formula & system & theory & remark & result \\
\hline
Si-doped tetragonal HfO₂ (P42/nmc) with 6.25% of the cation sites substituted & on a (111) polar-phase template at +3% epitaxial strain, in its own energetically favored orientation, one Hf₃₀Si₂O₆₄ quasirandom configuration & DFT-PBEsol & the same calculation in r2SCAN+rVV10 missed its lab check; the tetragonal cell is distorted, and is tetragonal only on average & tr(ε^S)/3 (static, relative) 27.4; zero-frequency out-of-plane permittivity, strain-clamped, with the fourfold axis roughly 55° from the film normal 23.2; ε_min^S (static, smallest principal value) 20.7; second-largest principal static permittivity at constant strain 26.3; largest eigenvalue of the static dielectric tensor at fixed strain 35.0 \\
P42/nmc-phase HfO₂ whose cation sites are 3.12% Cd and whose O sites are 1.56% vacant, the vacancies compensating the dopant & zero stress, one Hf₃₁CdO₆₃ special quasirandom structure (SQS) & r2SCAN+rVV10 & this method missed its lab check; the cell is held, and may deform if free; linear only in small fields; functionals disagree widely & tr(ε^S)/3 (static, relative) 250.3; ε_min^S (static, smallest principal value) 19.3; second-largest principal static permittivity at constant strain 72.8; largest eigenvalue of the static dielectric tensor at fixed strain 658.9 \\
superlattice of alternating rutile TiO₂ and HfO₂ layers in the (001) orientation & 1 and 3 cation planes in turn, stress-free, space group Cmmm, the ideal rutile cell's axes a ≤ b, single domain at 0 K and fixed strain & r2SCAN+rVV10 with PBEsol's Born charges and ε∞ & this method missed its lab check; undoped rutile TiO2 comes out much too soft & orientationally averaged static dielectric constant 46.0; static k value (out of plane) 53.4; static relative permittivity along the a axis 42.3; total (electronic + ionic) dielectric constant along b 42.3; static ε_r along c 53.4 \\
Hf₀.₅Zr₀.₅O₂ (T phase, P42/nmc symmetry) & on a (001) polar-phase template at 0% epitaxial strain, in its own energetically favored orientation, one Hf₁₆Zr₁₆O₆₄ quasirandom configuration & DFT (LDA) & the same calculation in r2SCAN+rVV10 missed its lab check & tr(ε^S)/3 (static, relative) 53.5; static κ normal to the film at fixed strain, in-plane fourfold axis 71.7; ε_min^S (static, smallest principal value) 18.6; second-largest principal static permittivity at constant strain 70.0; largest eigenvalue of the static dielectric tensor at fixed strain 71.9 \\
monoclinic ZrO₂ (P21/c) alloyed with Lu and Ta at 3.12% and 3.12% of the metal sites, respectively & zero stress, one Zr₃₀LuTaO₆₄ special quasirandom structure (SQS) & r2SCAN+rVV10 & - & tr(ε^S)/3 (static, relative) 19.9; ε_min^S (static, smallest principal value) 16.1; second-largest principal static permittivity at constant strain 20.9; largest eigenvalue of the static dielectric tensor at fixed strain 22.6 \\
TiO₂:Hf (rutile, 1 Hf_Ti in 8 f.u.) & (001)-oriented film under 0% biaxial strain, space group C2/m, axes of the ideal rutile cell with a ≤ b, single domain, 0 K, constant strain & DFT-PBEsol & the same calculation in r2SCAN+rVV10 missed its lab check; undoped rutile TiO2 comes out much too soft & orientationally averaged static dielectric constant 244; static k value in the film thickness direction 320; static relative permittivity along the a axis 206; total (electronic + ionic) dielectric constant along b 206; static ε_r along c 320 \\
monoclinic (P21/c) Hf0.5Zr0.5O2 with Yb on 12.5% of the cation sites and compensating vacancies on 3.12% of the O sites & stress-free, one quasi-random Hf14Zr14Yb4O62 cell & r2SCAN+rVV10 & - & tr(ε^S)/3 (static, relative) 17.5; ε_min^S (static, smallest principal value) 14.9; second-largest principal static permittivity at constant strain 18.0; largest eigenvalue of the static dielectric tensor at fixed strain 19.5 \\
polar o-Hf₀.₅Zr₀.₅O₂ with 12.5% of the cations replaced by Gd and 3.12% of the O sites left vacant as compensation & (111) layer biaxially strained by +2%, one Hf₁₄Zr₁₄Gd₄O₆₂ quasirandom cell, no configurational averaging & r2SCAN+rVV10 & not checked against measurements; the polar phase is strongly distorted; linear only in small fields & tr(ε^S)/3 (static, relative) 32.7; clamped out-of-plane dielectric constant of the film (static) 30.4; κ along the long axis a (static, fixed strain) 23.7; static relative permittivity ε_r along the b axis at constant strain 29.4; ε_cc(0) at fixed strain, c being the polar axis 44.9 \\
silicon-doped tetragonal HfO₂ (P42/nmc) at 12.5% cation substitution, dopants stacked in consecutive adjacent cation planes normal to the polar structure's b axis & unstrained Hf₂₈Si₄O₆₄ supercell & DFT (LDA) & the same calculation in r2SCAN+rVV10 missed its lab check & tr(ε^S)/3 (static, relative) 28.7; ε_min^S (static, smallest principal value) 25.9; second-largest principal static permittivity at constant strain 26.6; largest eigenvalue of the static dielectric tensor at fixed strain 33.5 \\
Pca2₁ ZrO₂ & film orientation (011), biaxial strain ε = +3% & DFT (r2SCAN) & not checked against measurements & tr(ε^S)/3 (static, relative) 30.4; clamped out-of-plane dielectric constant of the film (static) 31.5; mean optical dielectric constant 4.99; κ along the long axis a (static, fixed strain) 22.7; static relative permittivity ε_r along the b axis at constant strain 33.5; ε_cc(0) at fixed strain, c being the polar axis 35.2 \\
polar o-ZrO₂ with 3.12% of the cations replaced by Ca and 1.56% of the O sites left vacant as compensation & (111) layer biaxially strained by -2%, one Zr₃₁CaO₆₃ quasirandom cell, no configurational averaging & DFT (r2SCAN) & not checked against measurements & tr(ε^S)/3 (static, relative) 25.1; clamped out-of-plane dielectric constant of the film (static) 26.9; mean optical dielectric constant 4.97; κ along the long axis a (static, fixed strain) 20.8; static relative permittivity ε_r along the b axis at constant strain 25.5; ε_cc(0) at fixed strain, c being the polar axis 28.8 \\
P42/nmc-phase ZrO₂ whose cation sites are 18.8% Bi and whose O sites are 4.69% vacant, the vacancies compensating the dopant & zero stress, one Zr₂₆Bi₆O₆₁ special quasirandom structure (SQS) & DFT-PBEsol & the same calculation in r2SCAN+rVV10 missed its lab check; the tetragonal cell is distorted, and is tetragonal only on average; the cell is held, and may deform if free & tr(ε^S)/3 (static, relative) 42.9; ε_min^S (static, smallest principal value) 32.3; second-largest principal static permittivity at constant strain 44.2; largest eigenvalue of the static dielectric tensor at fixed strain 52.2 \\
La,Ga-codoped t-ZrO₂ (P42/nmc) with 3.12% La and 3.12% Ga on the cation sublattice and 1.56% of O sites vacant for charge compensation & zero stress, one Zr₃₀LaGaO₆₃ special quasirandom structure (SQS) & DFT (r2SCAN) & the same calculation in r2SCAN+rVV10 missed its lab check & tr(ε^S)/3 (static, relative) 48.2; ε_min^S (static, smallest principal value) 20.3; second-largest principal static permittivity at constant strain 53.8; largest eigenvalue of the static dielectric tensor at fixed strain 70.6 \\